DFT results

Within RPBE, Mn substituting for Al at the (211) twin boundary in θ-CuAl2 (boundary loaded with 1.36 solute atoms per nm²) (remark: not checked against measurements; may include another fault beside the boundary) is found to have a ΔE_seg, most stable site, referenced to the like site in bulk CuAl2 (negative for binding) of -0.43 eV.